DFT results

Formula  Case  Theory  Result
the gas-phase protolysis RuF5 + H2O2 → Ru(OOH)F4 + HF  -  ωB97X-D3(BJ)  Ru–F bond distance (reacting bond, first reactant) 1.83 angstrom; Mayer bond index for the Ru-F bond that reacts in the first reactant 0.89; net charge on the Ru atom in reactant 1 by Hirshfeld partitioning 1.02 e; R_H–O (reacting bond in reactant 2) 0.97 angstrom; H–O Mayer bond order in the second reactant (reacting bond) 0.98
product adduct in the gas-phase ligand-exchange reaction of RuOF4 with AlH(CH3)2 to give RuH(O)F3 and Al(CH3)2F  spin-zero state  ωB97X-D3(BJ)  length of the Ru–F bond that is cleaved in the reaction 2.15 angstrom; MBO(Ru–F) for the bond broken during the reaction 0.37; length of the Al–H bond that is cleaved in the reaction 3.09 angstrom; MBO(Al–H) for the bond broken during the reaction 0.00; r_Ru–H (bond formed during the reaction) 1.56 angstrom; Ru–H Mayer BO (bond made in the reaction) 0.88
gas-phase adduct of RuF5 with SiHCl3 preceding the silylation step that forms Ru(SiCl3)F4 and HF  quartet PES  ωB97X-D3(BJ)  length of the Ru–F bond that is cleaved in the reaction 1.85 angstrom; MBO(Ru–F) for the bond broken during the reaction 0.80; length of the H–Si bond that is cleaved in the reaction 1.46 angstrom; MBO(H–Si) for the bond broken during the reaction 0.95; r_Ru–Si (bond formed during the reaction) 3.59 angstrom; Ru–Si Mayer BO (bond made in the reaction) 0.00